First-principles data

* CaAgRhH6 (F-43m), +0.75% uniaxial strain along [001]: DFT (r2SCAN) (remark: without LO-TO splitting) highest Γ-point phonon frequency 1956 cm⁻¹
* GaCl (Cmcm), +0.8% uniaxial strain along [001]: rVV10 (remark: without LO-TO splitting) highest Γ-point phonon frequency 291 cm⁻¹
* Ba3Sc2O7 (I4/mmm): DFT-PBEsol (remark: without LO-TO splitting) highest Γ-point phonon frequency 519 cm⁻¹
* CrAl (Pm-3m): AM05 (remark: not the ground state; without LO-TO splitting) highest Γ-point phonon frequency 338 cm⁻¹
* Sc₂GeSe (#194): hybrid DFT (HSE06) (remark: without LO-TO splitting) highest Γ-point phonon frequency 306 cm⁻¹
* Ta₂VSi₂Ge (#65): PET-MAD-S 1.6 (machine-learned potential) (remark: without LO-TO splitting) highest Γ-point phonon frequency 397 cm⁻¹
* NaSnCl₃ (#36), fixed NaSnBr₃ cell: r2SCAN+rVV10 (remark: without LO-TO splitting) highest Γ-point phonon frequency 244 cm⁻¹
* BaAu₂Cu₃ (#191): DFT-PBEsol (remark: without LO-TO splitting) highest Γ-point phonon frequency 215 cm⁻¹
* Pd₃PtAg₂S₆ (#164), P = 8 GPa: PET-OMat-S (machine-learned potential) (remark: without LO-TO splitting) highest Γ-point phonon frequency 358 cm⁻¹
* MgCd₃Te₄ (#156): DFT-PBEsol (remark: without LO-TO splitting) highest Γ-point phonon frequency 256 cm⁻¹
* GeS2 (I-42d), +2.4% uniaxial strain along [110]: DFT-PBEsol (remark: without LO-TO splitting) highest Γ-point phonon frequency 397 cm⁻¹
* Heusler MnRh₂Ge (#225): DFT-PBEsol (remark: without LO-TO splitting) highest Γ-point phonon frequency 247 cm⁻¹